DFT results

1. Zr4I4BrCl3 (P1, no. 1): rVV10 volume 29.2 Å³ per atom
2. Cu4Mg2SiGeSe4S4 (Amm2, no. 38): SCAN (remark: doubtful: it includes the strain energy of another functional's geometry) energy of mixing from Cu4Mg2SiGeS8 and Cu4Mg2SiGeSe8 in the Amm2 structure 7.800 meV/atom
3. Mg2Nb16C9 (C2/m, no. 12), close dopant pair: r²SCAN+rVV10 density of states within about 0.4 eV of the Fermi level 0.484 states/eV per atom
4. ordered In0.625Al0.375As (Cm, no. 8), Ge dopant on an Al site (site 2 of 3), 1 in every 6 substituted: HSE06 (remark: doubtful: it includes the strain energy of another functional's geometry) substitution energy 1.91 eV
5. Mg4Zr4Pd3AuIn4 (P-43m, no. 215): PET-OMat-S (machine-learned potential) volume 19.9 Å³ per atom
6. Ba2CuZnO4 (P4/mmm, no. 123), Sb dopant on a Cu site, 1 in every 4 substituted: PBEsol density of states within about 0.4 eV of the Fermi level 0.273 states/eV per atom
7. YZrZn4 (F-43m, no. 216), neutral Zr monovacancy, 24-atom supercell: LDA density of states within about 0.4 eV of the Fermi level 0.829 states/eV per atom
8. antiperovskite Ti3InN, Bi dopant on an In site, 1 in every 8 substituted: r2SCAN (remark: doubtful: the cells may be in different spin or electronic states, so their differences needn't come from the stated change) substitution energy 0.87 eV
9. HfNbNiSi2 (C2/m, no. 12), (010) surface, film thickness 7.6 Å: HSE06 (remark: doubtful: it includes the strain energy of another functional's geometry) surface energy 2.59 J/m²
10. Pt2AuZn3 (P4/mmm, no. 123), (110) surface, film thickness 6.0 Å: r²SCAN+SOC work function 4.78 eV
11. ScCuOS (P4/nmm, no. 129): MACE-MPA-0+D3(BJ) (machine-learned potential) volume 12.7 Å³ per atom
12. Ba3Au (R-3m, no. 166), (11-20) surface, film thickness 13.8 Å: LDA density of states within about 0.2 eV of the Fermi level 0.867 states/eV per atom